r2SCAN meta-GGA gives ordered Hf₃In₀.₇₅Al₀.₂₅ [P4/mmm] a nearest neighbours (Hf–Al) of 3.05 Å, a nearest neighbours (Hf–Hf) of 3.05 Å and a nearest neighbours (Hf–In) of 3.11 Å.
r2SCAN+U+rVV10 predicts that Cs₃CrCl₇ [P2₁/c] has a nearest neighbours (Cr–Cl) of 2.29 Å and a nearest neighbours (Cs–Cl) of 3.46 Å.
r2SCAN meta-GGA gives BaPd₂Ge [R3̄m] a nearest neighbours (Pd–Ge) of 2.59 Å and a nearest neighbours (Ba–Pd) of 3.30 Å.
r2SCAN meta-GGA predicts that FrClF₃ [I4/mmm] has a nearest neighbours (Cl–F) of 1.82 Å and a nearest neighbours (Fr–F) of 3.40 Å.
r2SCAN meta-GGA gives YMgPd₂In₄ [Amm2] a nearest neighbours (Pd–In) of 2.73 Å, a nearest neighbours (Mg–Pd) of 2.83 Å and a nearest neighbours (Y–Pd) of 2.90 Å.
r2SCAN+rVV10 gives TlCuF₂ [P2₁/m] a nearest neighbours (Cu–F) of 1.81 Å and a nearest neighbours (Tl–F) of 2.51 Å.
r2SCAN+U predicts that K₃CuCd₂F₉ [C2/m] has a nearest neighbours (Cu–F) of 1.89 Å, a nearest neighbours (Cd–F) of 2.19 Å and a nearest neighbours (K–F) of 2.67 Å.
r2SCAN+rVV10 predicts that CmTe2 [P4/nmm] has a nearest neighbours (Te–Te) of 3.15 Å and a nearest neighbours (Cm–Te) of 3.22 Å.
r2SCAN+rVV10 predicts that Li2In2Te3Se [C2] has a nearest neighbours (Li–Se) of 2.53 Å, a nearest neighbours (In–Se) of 2.62 Å and a nearest neighbours (Li–Te) of 2.74 Å.
r2SCAN meta-GGA gives Na2IrO3 [C2/m] a nearest neighbours (Ir–O) of 2.03 Å and a nearest neighbours (Na–O) of 2.25 Å.
r2SCAN meta-GGA gives K3LiAs2O7 [C2221] a nearest neighbours (As–O) of 1.67 Å, a nearest neighbours (Li–O) of 1.98 Å and a nearest neighbours (K–O) of 2.66 Å.
r2SCAN+U predicts that Na2FeGeCl6 [P1] has a nearest neighbours (Fe–Cl) of 2.41 Å, a nearest neighbours (Ge–Cl) of 2.52 Å and a nearest neighbours (Na–Cl) of 2.72 Å.